Formula & Functional & C$_{44}$ [GPa] & ν$_{VRH}$ & Longitudinal sound velocity v$_l$ (polycrystalline) [km/s] & Transverse elastic wave velocity in the polycrystal [km/s] & θ$_D$^el [K] \\
\hline
chalcopyrite BeSiAs$_2$ & r²SCAN & 77.86 & 0.196 & 6.423 & 3.950 & 486.9 \\